Within r²SCAN-D4//ωB97X-D3(BJ), the vapor-phase conversion of B(CH3)3 and CF3 into B(CH2)(CH3)2 and CHF3 by an abstraction mechanism is found to have an enthalpy change of the reaction at 298 K of -34.4 kJ/mol.

the gas-phase ligand exchange Co(Me-amd)2 + SiH2Cl2 → Co(Me-amd)Cl + SiH2ClN(C(CH3)(NCH3))(CH3) (Me-amd: N,N'-dimethylacetamidinate) was studied in PBE0-D3(BJ)//ωB97X-D3(BJ) (remark: not checked against measurements), where its enthalpy change of the reaction at 298 K equals -27.1 kJ/mol.